First-principles data

Task: estimate the PBE result for a neutral P-site vacancy (V_P) (next to 3 Al and 1 In) in InAl2P2As [P3m1] (24-atom cell, from the pure elements) (remark: doubtful: it includes the strain energy of another functional's geometry).
Answer: ΔEf 2.98 eV

Task: estimate the PBE result for Hg replacing Al (Hg_Al) in In2GaAlO6 [R3] (1 in 4).
Answer: unit-cell parameter a 5.338 angstrom, unit-cell parameter c 14.15 angstrom, average nearest-neighbor distance at the 6-coordinate dopant site 2.306 angstrom and ΔV_atom/V_atom 5.446 %

Q: What does LDA give for the (100) surface of CaPd2As2 [I4/mmm] (4.3 Å film) (remark: doubtful)?
A: The density of states within about 0.2 eV of the Fermi energy is 0.436 states/eV per atom.

Q: What does LDA give for a nanosheet of NiClI [R3m] (2 layers)?
A: The maximum site-projected spin moment is 0.000 μB.

Task: estimate the PBEsol+D3(BJ) result for the (001) surface of LiGaO2 [P41212] (9.6 Å film).
Answer: computed bandgap 2.70 eV
Experimentally, bulk LiGaO2 (Pna21) has a band gap of 5.2 eV.

Task: estimate the PBE+D3(BJ) result for a nanosheet of HfSeTe [P3m1] (3 layers) (remark: doubtful).
Answer: workfunction 4.84 eV

Q: What does PBE give for InF3 [R-3c]?
A: The static εr is 6.1.

Q: What does PBE give for Li3GaAlInO6 [Cm]?
A: The CBM effective mass is 0.41 m_e.